DFT results

Calculations on Br2ClNY2 (C2/m, monoclinic) (at a temperature of 300 K) with r²SCAN+rVV10 yield a phonon frequency below which 50% of the heat is carried for a grain size of 100 nm of 60 cm⁻¹ and a phonon frequency below which 90% of the heat is carried for a grain size of 100 nm of 178 cm⁻¹. With DFT (r2SCAN), we obtain for BiO3Y (Pnma, orthorhombic) (at a temperature of 300 K) a phonon frequency below which 50% of the heat is carried for a grain size of 100 nm of 71 cm⁻¹ and a phonon frequency below which 90% of the heat is carried for a grain size of 100 nm of 204 cm⁻¹. Calculations on alpha-N5P3 (C2/c, monoclinic) (at a temperature of 300 K) with DFT (r2SCAN) yield a phonon frequency below which 50% of the heat is carried for a grain size of 100 nm of 196 cm⁻¹ and a phonon frequency below which 90% of the heat is carried for a grain size of 100 nm of 474 cm⁻¹. Calculations on LaAlTe2 (Pm) (at 300 K) with r²SCAN+rVV10 yield a phonon frequency below which 50% of the heat is carried for a grain size of 100 nm of 63 cm⁻¹ and a phonon frequency below which 90% of the heat is carried for a grain size of 100 nm of 118 cm⁻¹. With DFT (r2SCAN), we obtain for NbPd2ScSn2 (Pmn21, orthorhombic) (at a temperature of 600 K) a phonon frequency below which 50% of the heat is carried for a grain size of 100 nm of 65 cm⁻¹ and a phonon frequency below which 90% of the heat is carried for a grain size of 100 nm of 113 cm⁻¹. Calculations on IrPTe (P213, cubic) (at a temperature of 300 K) with DFT (r2SCAN) yield a phonon frequency below which 50% of the heat is carried for a grain size of 100 nm of 95 cm⁻¹ and a phonon frequency below which 90% of the heat is carried for a grain size of 100 nm of 136 cm⁻¹. Calculations on BaNa3Sb3Sr2 (Amm2, orthorhombic) (at a temperature of 300 K) with r²SCAN+rVV10 yield a phonon frequency below which 50% of the heat is carried for a grain size of 100 nm of 50 cm⁻¹ and a phonon frequency below which 90% of the heat is carried for a grain size of 100 nm of 93 cm⁻¹. Calculations on Ba4Nb2O12W (R3m, rhombohedral) (at a temperature of 300 K) with DFT (r2SCAN) yield a phonon frequency below which 50% of the heat is carried for a grain size of 100 nm of 59 cm⁻¹ and a phonon frequency below which 90% of the heat is carried for a grain size of 100 nm of 305 cm⁻¹. Calculations on GeO4Pt (C2/m, monoclinic) (at a temperature of 300 K) with r²SCAN+rVV10 yield a phonon frequency below which 50% of the heat is carried for a grain size of 100 nm of 113 cm⁻¹ and a phonon frequency below which 90% of the heat is carried for a grain size of 100 nm of 236 cm⁻¹. With DFT (r2SCAN), we obtain for Sr5CaO6 (C2/m) (at 300 K) a phonon frequency below which 50% of the heat is carried for a grain size of 100 nm of 82 cm⁻¹ and a phonon frequency below which 90% of the heat is carried for a grain size of 100 nm of 171 cm⁻¹. With DFT (r2SCAN), we obtain for OScSe2Y (P4/nmm, tetragonal) (at a temperature of 600 K) a phonon frequency below which 50% of the heat is carried for a grain size of 100 nm of 97 cm⁻¹ and a phonon frequency below which 90% of the heat is carried for a grain size of 100 nm of 433 cm⁻¹. Calculations on Ca3Ni3O8Pd (R-3m, rhombohedral) (at a temperature of 300 K) with r²SCAN+U yield a phonon frequency below which 50% of the heat is carried for a grain size of 100 nm of 105 cm⁻¹ and a phonon frequency below which 90% of the heat is carried for a grain size of 100 nm of 231 cm⁻¹.